DFT results

| crystal | space group | case | functional | theoretical bandgap [eV] |
|---|---|---|---|---|
| (0001) Ag₂Cl₆Zr surface | R3̄ | film thickness 5.8 Å | HSE06 hybrid DFT | 3.86 |